First-principles data

1. trigonal HfTaNbC$_3$ in No. 156: GGA-PBEsol elastic tensor component C$_{33}$ 551.0 GPa, elastic tensor component C$_{44}$ 250.5 GPa
2. HfC in P63/mmc, Sn substituting for Hf, 1 in 16: LDA (remark: doubtful: it includes the strain energy of another functional's geometry) substitutional energy 4.2 eV